Simulation summary

| compound | space group | method | theoretical band gap [eV] |
|---|---|---|---|
| MnRuGe | P63/mmc | HISS | 0.00 |